Computed values

AuAg<sub>5</sub>Cl<sub>6</sub> [R3] / GFN1-xTB (tight binding) / elastic constant C13 37.93 GPa / elastic constant C33 57.15 GPa / elastic constant C44 5.21 GPa
RhCd<sub>2</sub> [P4/mmm] / WC / elastic constant C13 82.21 GPa / elastic constant C33 186.3 GPa / elastic constant C44 59.96 GPa / Poisson's ratio (Hill average) 0.302 / longitudinal speed of sound in a polycrystal 4.399 km/s / transverse speed of sound in a polycrystal 2.341 km/s
GeSi<sub>4</sub>C<sub>5</sub> [R3m] / GFN1-xTB (tight binding) / elastic constant C13 82.03 GPa / elastic constant C33 432.0 GPa / elastic constant C44 110.0 GPa
CdZn2Te3 [P3m1] / PBE / elastic constant C13 23.63 GPa / elastic constant C33 76.35 GPa / elastic constant C44 16.05 GPa / Poisson's ratio (Hill average) 0.300 / longitudinal speed of sound in a polycrystal 3.427 km/s / transverse speed of sound in a polycrystal 1.833 km/s
PtCdS<sub>2</sub> [P4/mmm] / PBE / elastic constant C13 44.94 GPa / elastic constant C33 201.9 GPa / elastic constant C44 20.41 GPa / Poisson's ratio (Hill average) 0.337 / longitudinal speed of sound in a polycrystal 4.227 km/s / transverse speed of sound in a polycrystal 2.098 km/s
HO [P4<sub>1</sub>2<sub>1</sub>2] / LDA / elastic constant C13 18.29 GPa / elastic constant C33 53.91 GPa / elastic constant C44 19.61 GPa / Poisson's ratio (Hill average) 0.229
SnSi<sub>7</sub>C<sub>8</sub> [P3m1] / PBEsol / elastic constant C13 60.30 GPa / elastic constant C33 513.3 GPa / elastic constant C44 131.8 GPa / Poisson's ratio (Hill average) 0.189 / Vickers hardness (empirical estimate) 24.52 GPa / longitudinal speed of sound in a polycrystal 10.44 km/s
Ni<sub>2</sub>CN [P4/mmm] / vdW-DF-C09 / elastic constant C13 228.5 GPa / elastic constant C33 369.4 GPa / elastic constant C44 66.13 GPa / Poisson's ratio (Hill average) 0.379 / longitudinal speed of sound in a polycrystal 7.413 km/s / transverse speed of sound in a polycrystal 3.271 km/s
Al<sub>2</sub>TeSe [R3m] / LDA / elastic constant C13 10.44 GPa / elastic constant C33 31.77 GPa / elastic constant C44 9.14 GPa
MoTiN<sub>2</sub> [P4/mmm] / r²SCAN / elastic constant C13 164.9 GPa / elastic constant C33 602.9 GPa / elastic constant C44 103.5 GPa / Poisson's ratio (Hill average) 0.329 / longitudinal speed of sound in a polycrystal 8.213 km/s / transverse speed of sound in a polycrystal 4.149 km/s
Ga<sub>2</sub>Al<sub>2</sub>B<sub>3</sub>As<sub>7</sub> [I-4m2] / PBEsol / elastic constant C13 60.99 GPa / elastic constant C33 170.4 GPa / elastic constant C44 67.41 GPa / Poisson's ratio (Hill average) 0.239 / Vickers hardness (empirical estimate) 8.762 GPa / longitudinal speed of sound in a polycrystal 5.943 km/s
Cd<sub>3</sub>Mg<sub>3</sub>SSe<sub>5</sub> [P3m1] / PBEsol / elastic constant C13 37.50 GPa / elastic constant C33 77.61 GPa / elastic constant C44 13.18 GPa / Poisson's ratio (Hill average) 0.367 / longitudinal speed of sound in a polycrystal 4.041 km/s / transverse speed of sound in a polycrystal 1.849 km/s